crystal	case	method	remark	calculated E<sub>gap</sub> [eV]
phenanthrene (C<sub>14</sub>H<sub>10</sub>)	at 3 GPa	rVV10	doubtful: the cell isn't fully relaxed	2.46